Crystal & Case & Functional & Remark & Result \\
\hline
α-cristobalite SiO$_{2}$(101) surface with 4.9 NH$_{2}$/nm² & band of the C-H stretch of CH2 bonded to C and N (the lower in wavenumber of 2 such; 5 modes per cell) at the reacting site after the step N-H* + Hf(NEtMe)4 → N-Hf(NEtMe)3* + HNEtMe, 1.6 nm² cell & r²SCAN+rVV10 & one of several forms of this termination; the product may have lower forms & mean length of the stretching bonds 1.104 Å; Cartesian force constant between the bond's two atoms (along the bond) 26.5 eV/Å² \\
short-circuited Mo(110)/Pca2_1-Hf$_{0.5}$Zr$_{0.5}$O$_{2}$(001)/Mo(110) heterostructure & 8 cation planes thick, ordered alloy, bcc Mo strained to fit the film, abrupt single-domain model, polarization counted from cubic fluorite, with Ti in place of all the outermost cations at its top interface, polarized away from the top interface, planes counted from the interface that the polarization points away from & r²SCAN+rVV10 & not checked against measurements & mean cation Bader charge in cation plane 7 2.66 e; mean cation Bader charge in cation plane 8 2.26 e \\
reaction BH$_{2}$(NH$_{3}$)(g) + e⁻ → BH(NH$_{3}$)⁺(g) + H(g) + 2e⁻ & - & B2GP-PLYP-D3(BJ)//ωB97X-D3(BJ) & not checked against measurements & thermochemical threshold energy at 0 K 10.20 eV \\
adsorbed cyclo-CH(CH$_{2}$CH$_{3}$)CH$_{2}$CH$_{2}$CH$_{2}$CH$_{2}$ on the (111) surface of iridium & - & rev-vdW-DF2 & this method missed its lab check & adsorption energy (negative if bound) -0.87 eV; formation energy (against CH4(g) and H2(g)) 3.76 eV \\